Relaxed structures from a DFT study of an O vacancy near the interface of amorphous La2O3 on amorphous SiO2

They can include metastable forms and reference structures, such as a clean host or a free molecule. Learned potentials proposed many of the starting structures, and made any amorphous part.

A periodic cell (La36O123Si35, charge +2), relaxed in HSE06:
194
Lattice="11 0 0 0 11 0 0 0 26.0342" pbc="T T T"
Si 1.224 3.78 0.064
O 1.184 5.359 0.052
La 4.729 10.416 0.116
O 0.965 8.12 0.232
O 5.672 8.107 0.302
La 1.284 0.808 0.449
O 7.249 10.844 0.472
O 10.95 2.99 0.687
La 8.511 3.08 0.718
O 2.551 3.236 0.909
La 10.254 6.49 0.946
O 2.892 10.398 1.117
O 6.089 3.297 1.519
La 2.726 6.978 1.489
O 8.742 4.926 2.194
O 5.317 10.547 2.408
O 9.383 8.314 2.54
La 7.063 8.913 2.533
O 8.625 1.809 2.587
O 0.788 6.198 2.659
O 1.051 0.668 2.775
La 6.438 5.252 2.892
O 4.062 5.604 2.923
La 2.706 3.715 3.425
O 2.949 8.291 3.384
La 9.933 10.857 3.379
La 6.329 1.459 3.467
La 3.044 10.631 3.505
O 3.999 1.987 3.86
O 6.345 7.389 4.093
La 9.587 3.742 4.199
O 7.728 10.21 4.345
La 10.91 7.421 4.356
O 6.984 3.866 4.527
O 0.917 3.483 4.916
O 9.896 1.535 5.049
La 3.945 7.056 4.992
O 0.113 9.666 4.983
O 3.549 4.749 5.595
O 9.9 5.623 5.612
O 6.207 1.373 5.786
La 0.996 1.385 6.011
O 1.701 7.232 6.023
O 2.792 10.706 5.988
La 7.266 8.561 6.136
La 5.376 3.48 6.298
La 8.329 1.006 6.62
La 1.397 5.01 6.799
O 5.098 8.205 6.861
La 1.27 9.291 7.081
O 8.616 3.09 7.629
O 10.538 0.068 7.671
O 8.815 7.903 7.709
O 7.256 10.268 7.708
La 4.753 10.564 7.728
O 1.363 2.746 7.829
La 8.748 5.585 7.781
O 6.242 4.969 8.036
O 4.971 2.061 8.319
O 10.871 5.246 8.607
O 2.709 9.934 8.681
O 2.858 5.403 8.817
La 4.762 6.824 9.096
La 9.283 9.74 9.165
La 10.471 2.913 9.335
La 3.099 2.951 9.432
La 6.951 2.994 9.365
O 5.094 9.182 9.813
O 8.796 1.396 10.046
O 8.545 4.549 10.157
La 1.149 6.12 10.455
O 0.007 8.491 10.451
O 1.125 3.714 10.778
La 2.887 9.88 10.91
O 2.624 1.256 10.962
O 6.111 6.613 11.097
O 3.179 7.275 11.083
O 8.479 9.832 11.388
O 4.16 3.83 11.527
O 6.496 2.412 11.635
La 6.363 8.888 11.676
La 8.485 1.142 12.245
La 8.015 5.388 12.162
Si 5.356 3.206 12.448
O 4.887 10.602 12.434
La 1.975 2.632 12.629
La 10.264 8.759 12.632
O 10.66 6.284 12.665
La 4.243 6.139 12.784
O 0.012 1.46 12.985
O 1.556 9.68 13.046
O 8.858 3.384 13.195
O 5.983 4.492 13.191
O 1.964 5.109 13.183
O 8.168 7.656 13.326
O 4.573 2.132 13.432
Si 4.741 0.52 13.729
Si 0.585 5.641 13.835
O 5.678 7.763 13.857
O 9.503 10.688 13.98
Si 10.599 0.78 14.41
O 3.329 0.199 14.46
Si 2.049 10.188 14.486
O 6.096 0.393 14.65
O 10.802 4.452 14.631
Si 7.125 7.802 14.572
Si 9.477 3.489 14.673
O 0.952 6.816 14.945
O 0.869 0.09 15.179
O 9.931 2.034 15.256
O 3.541 6.36 15.408
O 2.509 8.889 15.351
O 7.352 9.193 15.39
O 8.31 4.124 15.623
O 7.43 6.613 15.633
Si 2.24 7.36 15.751
Si 6.7 10.561 15.916
O 5.687 4.772 16.154
Si 7.281 5.166 16.305
Si 4.271 5.41 16.57
O 7.769 0.438 16.77
O 3.162 4.28 16.918
O 5.444 10.241 16.885
O 2.125 7.333 17.366
O 1.036 2.827 17.709
O 4.517 6.391 17.831
O 7.69 5.211 17.881
Si 8.286 1.187 18.102
Si 2.436 3.506 18.137
O 9.898 1.343 18.153
O 7.608 2.646 18.292
Si 3.383 7.409 18.396
Si 5.227 9.865 18.427
O 3.479 2.367 18.603
O 3.974 8.882 18.551
Si 10.807 2.555 18.733
O 9.858 3.869 18.84
Si 8.245 4.039 18.839
O 6.598 9.164 18.998
O 4.888 0.197 19.284
O 2.004 4.521 19.338
O 7.874 0.371 19.441
Si 3.817 1.296 19.757
O 2.932 6.906 19.837
Si 7.697 9.868 19.951
O 9.178 9.211 20.099
O 2.467 0.546 20.237
O 0.413 2.201 20.208
O 7.794 4.348 20.362
Si 2.538 5.498 20.5
O 4.457 2.135 20.986
Si 1.158 1.038 21.058
O 3.826 4.76 21.106
O 0.507 8.261 21.081
Si 10.383 9.404 21.177
O 0.087 10.839 21.171
O 7.002 9.846 21.428
O 1.546 5.957 21.71
Si 4.464 3.496 21.841
Si 7.525 4.103 21.911
O 5.955 3.921 22.218
Si 1.468 7.522 22.162
O 2.998 8.133 22.203
O 1.712 1.543 22.5
O 8.203 2.728 22.485
O 9.631 9.267 22.612
O 8.04 5.34 22.805
Si 6.381 10.297 22.795
O 6.416 0.855 23.134
O 4.912 9.759 23.143
O 3.669 3.231 23.234
Si 3.984 8.427 23.423
Si 7.486 1.959 23.707
O 0.899 7.81 23.651
Si 2.513 2.171 23.764
O 5.048 7.287 23.814
Si 8.988 8.81 23.951
O 7.452 9.682 23.986
Si 8.214 5.765 24.348
O 8.829 7.294 24.278
O 8.623 1.049 24.519
O 1.433 3.035 24.613
O 0.978 10.317 24.733
O 6.802 2.852 24.816
O 3.108 8.727 24.766
O 3.33 1.285 24.853
Si 1.401 8.807 24.893
O 6.801 5.932 25.146
O 9.185 4.95 25.277
Si 5.462 6.845 25.347
O 9.38 9.612 25.32
Si 8.172 10.693 25.273
La 4.707 3.531 25.82
O 4.374 5.832 25.95

A periodic cell (La36O123Si35, charge +1, net moment 1 μB), relaxed in HSE06:
194
Lattice="11 0 0 0 11 0 0 0 26.0342" pbc="T T T"
Si 1.48 3.987 0.026
O 4.747 5.898 0.147
O 5.756 8.303 0.069
O 0.94 8.129 0.387
La 1.483 1.111 0.696
La 8.8 2.975 0.766
O 2.817 3.359 0.786
O 0.201 3.503 0.9
La 10.403 6.269 0.986
O 8.964 10.649 1.124
O 2.973 10.489 1.152
O 6.247 3.396 1.496
La 2.898 7.09 1.497
O 5.641 10.802 2.054
O 8.912 4.859 2.278
La 7.405 9.017 2.338
O 9.44 7.865 2.507
O 1.102 6.147 2.671
O 8.718 2.051 2.819
La 6.596 5.413 2.807
O 1.416 1.027 3.012
O 4.188 5.711 2.968
La 10.111 0.07 3.307
La 6.461 1.638 3.387
La 2.775 3.879 3.405
O 3.174 8.439 3.36
La 3.323 10.734 3.511
O 4.169 2.2 4.001
O 6.472 7.554 3.978
O 7.995 10.228 4.236
La 9.598 3.84 4.307
La 0.021 7.438 4.269
O 7.001 4.083 4.529
O 0.253 9.671 4.811
O 1.007 3.658 4.92
La 4.074 7.118 4.976
O 10.12 1.602 5.077
O 3.594 4.835 5.609
O 6.445 1.463 5.68
O 9.965 5.772 5.671
La 1.24 1.541 5.853
O 2.962 10.769 5.936
O 1.818 7.304 5.996
La 7.403 8.59 6.014
La 5.394 3.465 6.189
La 8.503 0.992 6.57
La 1.467 5.123 6.804
O 5.258 8.215 6.822
La 1.34 9.393 6.956
O 8.728 3.111 7.574
O 7.335 10.301 7.636
O 10.591 10.967 7.656
O 1.444 2.786 7.783
La 8.787 5.621 7.794
O 8.807 7.91 7.751
La 4.864 10.496 7.767
O 6.276 4.942 8.061
O 5.012 2.026 8.262
O 10.916 5.282 8.628
O 2.787 9.826 8.642
O 2.917 5.417 8.841
La 4.838 6.789 9.075
La 9.313 9.728 9.16
La 10.536 2.92 9.276
La 7.005 2.964 9.267
La 3.16 2.944 9.387
O 5.176 9.135 9.802
O 8.875 1.368 10.004
O 8.585 4.502 10.151
La 1.179 6.117 10.466
O 0.072 8.513 10.521
O 1.162 3.71 10.753
O 2.61 1.221 10.889
La 2.828 9.817 10.876
O 6.135 6.577 11.106
O 3.205 7.273 11.137
O 8.467 9.807 11.409
O 4.15 3.802 11.516
O 6.503 2.398 11.558
La 6.355 8.847 11.707
La 8.013 5.342 12.142
La 8.517 1.145 12.197
Si 5.364 3.165 12.403
O 4.797 10.517 12.415
La 1.991 2.594 12.575
O 10.674 6.257 12.645
La 10.252 8.739 12.662
La 4.235 6.088 12.806
O 10.995 1.501 13.002
O 1.526 9.689 13.065
O 5.978 4.436 13.178
O 1.944 5.049 13.239
O 8.784 3.366 13.263
O 4.584 2.07 13.369
O 8.177 7.566 13.383
Si 4.706 0.463 13.693
Si 0.56 5.619 13.847
O 5.677 7.67 13.888
O 9.495 10.712 13.97
Si 10.579 0.808 14.42
O 3.307 0.195 14.47
Si 2.016 10.197 14.503
O 6.068 0.308 14.589
Si 7.118 7.719 14.612
Si 9.418 3.499 14.731
O 10.718 4.492 14.669
O 0.921 6.824 14.934
O 0.847 0.116 15.191
O 9.918 2.048 15.29
O 3.5 6.378 15.44
O 2.453 8.902 15.392
O 7.328 9.134 15.387
O 8.269 4.118 15.719
O 7.399 6.588 15.745
Si 2.188 7.365 15.772
Si 6.677 10.512 15.874
O 5.618 4.778 16.21
Si 7.22 5.139 16.412
O 7.797 0.401 16.633
Si 4.216 5.449 16.625
O 5.437 10.248 16.88
O 3.083 4.359 17.012
O 2.05 7.312 17.389
O 0.914 2.982 17.774
O 4.469 6.453 17.868
Si 8.261 1.165 17.969
O 7.543 5.151 18.02
O 9.865 1.358 18.107
O 7.536 2.601 18.105
Si 2.34 3.586 18.22
Si 3.303 7.442 18.426
Si 5.116 9.902 18.414
O 3.835 8.944 18.501
O 3.334 2.385 18.619
Si 10.703 2.577 18.771
Si 8.076 3.903 18.909
O 9.696 3.833 18.964
O 6.424 9.18 19.075
O 4.768 0.258 19.223
O 7.791 0.38 19.286
O 1.986 4.551 19.483
Si 3.715 1.331 19.77
O 2.891 6.953 19.887
Si 7.501 9.981 19.981
O 0.317 2.175 20.226
O 8.933 9.249 20.197
O 2.397 0.562 20.301
O 7.55 3.865 20.443
Si 2.517 5.568 20.617
O 4.367 2.198 20.976
Si 1.048 1.01 21.081
O 0.015 10.781 21.137
O 3.831 4.856 21.234
O 0.161 8.174 21.178
Si 10.151 9.432 21.257
O 6.732 10.306 21.366
O 1.471 6.003 21.796
Si 4.383 3.507 21.909
Si 7.436 3.608 22.03
Si 1.2 7.552 22.247
O 2.661 8.284 22.206
O 7.955 2.143 22.545
O 5.872 3.749 22.455
O 1.528 1.517 22.552
O 9.442 9.475 22.7
Si 6.266 9.983 22.843
O 8.215 4.737 22.852
O 4.678 9.753 23.062
O 3.506 3.231 23.242
Si 3.618 8.584 23.446
O 7.046 8.69 23.392
O 8.999 7.015 23.694
Si 8.632 8.565 23.741
O 6.569 0.238 23.825
Si 2.387 2.158 23.779
O 0.662 7.899 23.751
Si 7.678 1.44 23.995
O 4.448 7.318 23.98
Si 8.223 5.67 24.168
O 6.699 6.09 24.596
O 9.02 0.795 24.668
O 1.353 3.028 24.689
O 2.703 9.167 24.683
O 3.189 1.19 24.785
O 7.026 2.461 25.033
Si 1.09 8.851 25.03
Si 5.476 6.975 25.223
O 8.935 9.161 25.197
O 0.24 10.282 25.171
O 8.948 5.034 25.425
La 5.021 3.644 25.739
Si 9.625 10.607 25.687
O 1.558 5.548 25.874
La 4.759 10.544 26.002

A periodic cell (La36O123Si35), relaxed in HSE06:
194
Lattice="11 0 0 0 11 0 0 0 26.0342" pbc="T T T"
Si 1.299 3.871 0.074
La 4.933 10.46 0.112
Si 8.992 10.895 0.062
O 5.681 8.12 0.268
La 1.295 0.858 0.448
O 0.985 8.193 0.352
La 8.644 3.051 0.738
O 0.058 3.176 0.847
O 7.488 10.852 0.753
O 2.667 3.364 0.859
La 10.285 6.516 0.896
O 3.034 10.567 1.083
La 2.778 6.958 1.406
O 6.079 3.285 1.558
O 8.768 4.999 2.189
La 7.229 8.972 2.473
O 5.364 10.537 2.466
O 0.857 6.126 2.592
O 9.503 8.298 2.575
O 8.641 2.033 2.787
La 6.47 5.306 2.828
O 1.219 0.855 2.87
O 4.095 5.683 2.932
La 10.024 0.003 3.277
La 2.75 3.774 3.35
La 6.374 1.503 3.395
O 2.774 8.28 3.367
La 3.102 10.61 3.458
O 4.077 2.142 4.036
O 6.37 7.464 4.05
La 9.641 3.86 4.164
La 0.144 7.541 4.225
O 7.895 10.25 4.355
O 6.994 4.042 4.561
O 0.995 3.591 4.863
La 3.989 7.105 4.943
O 0.314 9.808 4.872
O 10.066 1.612 5.029
O 3.569 4.86 5.591
O 10.023 5.731 5.617
O 6.336 1.43 5.721
La 1.171 1.468 5.813
O 2.963 10.712 5.982
O 1.784 7.306 6.059
La 7.329 8.547 6.074
La 5.354 3.459 6.178
La 8.439 0.974 6.488
La 1.419 5.08 6.742
O 5.181 8.18 6.856
La 1.319 9.395 7.025
O 8.7 3.066 7.588
O 7.313 10.289 7.644
O 10.551 0.006 7.667
O 1.43 2.747 7.742
La 8.789 5.572 7.718
La 4.809 10.548 7.695
O 8.761 7.87 7.761
O 6.261 4.932 8.043
O 4.984 2.025 8.27
O 10.895 5.232 8.585
O 2.766 9.924 8.669
O 2.894 5.398 8.825
La 4.818 6.785 9.036
La 9.266 9.738 9.134
La 10.523 2.862 9.228
La 6.991 2.955 9.253
La 3.132 2.945 9.364
O 5.143 9.14 9.812
O 8.867 1.353 10.022
O 8.568 4.499 10.126
La 1.16 6.097 10.416
O 0.022 8.47 10.468
O 1.143 3.689 10.73
O 2.643 1.229 10.907
La 2.901 9.837 10.878
O 6.125 6.571 11.087
O 3.187 7.263 11.106
O 8.469 9.806 11.393
O 4.156 3.802 11.505
O 6.509 2.4 11.556
La 6.368 8.838 11.678
La 8.019 5.338 12.105
La 8.512 1.14 12.195
Si 5.371 3.171 12.395
O 4.869 10.538 12.434
La 1.993 2.597 12.562
O 10.688 6.255 12.634
La 10.265 8.732 12.612
La 4.244 6.092 12.762
O 0.011 1.475 12.982
O 1.541 9.688 13.028
O 8.818 3.367 13.231
O 5.99 4.445 13.162
O 1.964 5.048 13.214
O 4.603 2.086 13.381
O 8.191 7.577 13.351
Si 4.734 0.482 13.71
Si 0.583 5.617 13.827
O 5.693 7.675 13.868
O 9.502 10.694 13.957
O 3.311 0.204 14.442
Si 10.591 0.787 14.399
Si 2.033 10.19 14.466
O 10.753 4.479 14.649
Si 7.137 7.731 14.584
O 6.066 0.339 14.651
Si 9.45 3.49 14.7
O 0.953 6.815 14.919
O 0.857 0.087 15.171
O 9.938 2.037 15.262
O 2.503 8.891 15.329
O 3.533 6.362 15.417
O 7.346 9.147 15.364
O 8.296 4.108 15.682
O 7.436 6.593 15.709
Si 2.231 7.363 15.737
Si 6.711 10.517 15.901
O 5.665 4.779 16.194
Si 7.265 5.142 16.377
Si 4.253 5.435 16.6
O 7.831 0.405 16.662
O 5.506 10.219 16.934
O 3.138 4.321 16.972
O 2.097 7.351 17.351
O 0.997 2.899 17.735
O 4.49 6.438 17.846
Si 8.313 1.151 18.008
O 7.624 5.154 17.972
O 9.92 1.341 18.099
O 7.596 2.591 18.179
Si 2.402 3.548 18.187
Si 3.34 7.447 18.403
O 3.917 8.928 18.535
Si 5.203 9.883 18.475
O 3.424 2.387 18.634
Si 10.777 2.552 18.749
O 9.789 3.831 18.903
Si 8.169 3.934 18.893
O 6.512 9.161 19.139
O 4.845 0.246 19.268
O 7.887 0.334 19.318
O 1.983 4.546 19.401
Si 3.779 1.324 19.794
O 2.869 6.952 19.838
Si 7.609 9.946 20.048
O 0.382 2.172 20.21
O 2.446 0.553 20.279
O 9.038 9.225 20.309
O 7.677 4.031 20.429
Si 2.525 5.55 20.545
O 4.412 2.19 21.008
Si 1.117 1.02 21.091
O 3.863 4.845 21.098
O 0.066 10.813 21.188
O 0.31 8.22 21.257
Si 10.255 9.437 21.381
O 6.853 10.26 21.431
O 1.508 5.957 21.747
Si 4.419 3.553 21.87
Si 7.484 3.82 22.016
O 2.857 8.14 22.243
Si 1.347 7.503 22.273
O 5.902 3.88 22.36
O 1.648 1.567 22.52
O 8.03 2.38 22.555
O 8.165 5.031 22.823
O 9.567 9.48 22.828
Si 6.319 10.13 22.915
O 4.762 9.731 23.069
O 3.522 3.347 23.204
Si 3.871 8.426 23.449
O 6.411 0.552 23.674
O 7.165 9.028 23.726
Si 2.462 2.215 23.77
O 4.883 7.234 23.82
O 0.859 7.765 23.786
Si 7.578 1.669 23.961
O 9.003 7.181 24.025
Si 8.747 8.764 24.001
Si 8.309 5.732 24.273
O 8.81 0.942 24.729
O 1.359 3.01 24.668
O 3.353 1.359 24.804
O 3.052 8.747 24.823
O 0.922 10.335 24.782
O 6.934 2.749 24.944
O 6.863 6.014 24.982
Si 1.353 8.833 24.967
O 9.196 4.956 25.329
Si 5.508 6.859 25.296
O 9.128 9.339 25.445
La 4.82 3.502 25.747
O 1.276 5.448 25.971
O 4.532 5.788 26.003

A periodic cell (La36O123Si35, charge +2), relaxed in HSE06:
194
Lattice="11 0 0 0 11 0 0 0 26.0342" pbc="T T T"
Si 1.42 3.973 0.038
O 4.594 5.796 0.069
O 5.689 8.17 0.19
O 0.945 8.248 0.34
O 10.078 0.432 0.715
La 1.516 1.1 0.69
La 8.776 2.941 0.789
O 2.769 3.385 0.802
O 0.167 3.401 0.894
La 10.334 6.336 0.956
O 3.181 10.718 1.292
O 6.166 3.32 1.46
La 2.848 6.987 1.489
O 6.19 10.783 1.747
O 8.843 4.895 2.283
O 9.486 8.09 2.432
La 7.309 8.862 2.488
O 0.96 6.186 2.665
O 8.594 1.965 2.814
La 6.471 5.306 2.766
O 1.196 1.06 2.924
O 4.085 5.617 2.967
La 10.019 0.048 3.284
La 6.293 1.596 3.341
O 3.18 8.368 3.324
La 2.666 3.75 3.439
La 2.842 10.613 3.715
O 3.988 2.014 3.918
O 6.396 7.432 4.028
La 9.5 3.824 4.328
La 10.992 7.474 4.26
O 8.015 10.049 4.375
O 6.89 3.998 4.48
O 0.569 9.786 4.629
O 0.887 3.607 4.974
La 4.027 7.033 4.977
O 10.002 1.537 5.062
O 6.346 1.42 5.647
O 3.528 4.742 5.611
O 9.864 5.801 5.628
O 1.759 7.264 5.944
La 1.054 1.492 6.015
La 7.332 8.508 6.13
O 2.882 10.786 6.136
La 5.36 3.447 6.239
La 8.375 0.962 6.558
La 1.406 5.094 6.814
O 5.161 8.172 6.855
La 1.313 9.311 7.038
O 8.674 3.095 7.556
O 10.591 10.947 7.576
O 7.264 10.264 7.661
La 8.74 5.608 7.815
O 8.801 7.907 7.824
La 4.794 10.477 7.812
O 1.357 2.798 7.852
O 6.244 4.918 8.041
O 4.983 2.016 8.281
O 10.87 5.298 8.634
O 2.751 9.594 8.688
O 2.862 5.431 8.834
La 4.763 6.828 9.113
La 9.298 9.753 9.195
La 6.968 2.949 9.292
La 10.476 2.962 9.348
La 3.124 2.965 9.406
O 5.156 9.153 9.83
O 8.848 1.351 10.008
O 8.551 4.498 10.15
La 1.157 6.138 10.479
O 0.052 8.559 10.526
O 1.144 3.729 10.774
O 2.578 1.217 10.867
La 2.792 9.811 10.927
O 6.108 6.587 11.12
O 3.184 7.268 11.149
O 8.454 9.815 11.419
O 4.141 3.798 11.513
O 6.484 2.381 11.575
La 6.339 8.858 11.729
La 8.495 1.14 12.224
La 7.987 5.358 12.157
Si 5.347 3.161 12.41
O 4.769 10.52 12.434
La 1.978 2.595 12.589
O 10.665 6.268 12.647
La 10.236 8.748 12.683
La 4.227 6.089 12.828
O 10.999 1.481 13.005
O 1.517 9.685 13.083
O 8.8 3.372 13.235
O 5.967 4.434 13.178
O 1.939 5.055 13.229
O 4.556 2.077 13.377
O 8.156 7.589 13.373
Si 4.688 0.471 13.711
Si 0.557 5.625 13.845
O 5.663 7.685 13.898
O 9.48 10.712 13.979
Si 10.573 0.801 14.428
O 3.289 0.206 14.487
Si 2.01 10.193 14.523
O 6.062 0.327 14.591
Si 7.108 7.742 14.615
Si 9.423 3.499 14.712
O 10.724 4.488 14.659
O 0.921 6.827 14.931
O 0.83 0.1 15.208
O 9.911 2.05 15.278
O 3.496 6.359 15.438
O 2.467 8.895 15.391
O 7.321 9.157 15.389
O 8.262 4.116 15.683
O 7.408 6.598 15.723
Si 2.192 7.359 15.77
Si 6.675 10.538 15.882
O 5.633 4.779 16.197
Si 7.232 5.147 16.385
O 7.786 0.435 16.644
Si 4.223 5.431 16.619
O 5.436 10.274 16.887
O 3.11 4.319 17
O 2.058 7.314 17.385
O 0.943 2.938 17.778
O 4.472 6.435 17.861
Si 8.267 1.178 17.988
O 7.595 5.173 17.978
O 9.873 1.361 18.101
O 7.548 2.614 18.169
Si 2.369 3.55 18.212
Si 3.318 7.44 18.412
Si 5.147 9.896 18.42
O 3.87 8.933 18.5
O 3.367 2.362 18.642
Si 10.725 2.561 18.778
Si 8.114 3.949 18.9
O 9.731 3.829 18.976
O 6.476 9.163 19.038
O 4.803 0.23 19.267
O 7.83 0.357 19.298
O 2 4.533 19.458
Si 3.748 1.312 19.798
O 2.89 6.955 19.869
Si 7.558 9.94 19.958
O 0.329 2.139 20.234
O 8.994 9.229 20.217
O 2.425 0.548 20.332
O 7.564 4.052 20.422
Si 2.554 5.551 20.573
O 4.413 2.187 20.999
Si 1.073 0.997 21.106
O 3.891 4.856 21.153
O 0.229 8.164 21.177
O 0.037 10.767 21.229
Si 10.196 9.398 21.295
O 6.795 10.2 21.356
O 1.539 5.974 21.781
Si 4.419 3.531 21.883
Si 7.455 3.784 22
Si 1.293 7.526 22.209
O 2.745 8.282 22.188
O 8.012 2.319 22.454
O 5.892 3.821 22.457
O 1.57 1.525 22.568
O 8.199 4.944 22.834
O 9.483 9.365 22.751
Si 6.328 10.01 22.845
O 4.743 9.786 23.079
O 3.511 3.297 23.209
Si 3.709 8.58 23.422
O 7.066 8.746 23.534
O 6.676 0.324 23.72
O 0.766 7.822 23.725
Si 2.425 2.201 23.771
Si 7.763 1.549 23.862
O 4.547 7.314 23.939
Si 8.637 8.632 23.892
O 9.005 7.1 24.122
Si 8.224 5.672 24.275
O 9.193 0.916 24.358
O 1.363 3.046 24.678
O 6.698 6.01 24.747
O 2.806 9.137 24.684
O 3.288 1.293 24.795
O 0.402 10.312 24.806
Si 1.184 8.841 24.936
O 7.125 2.481 24.988
Si 5.426 6.895 25.265
O 8.939 9.443 25.279
Si 9.887 10.775 25.306
O 8.991 4.917 25.431
La 4.973 3.543 25.664
O 1.42 5.545 25.922
La 4.872 10.506 26.012
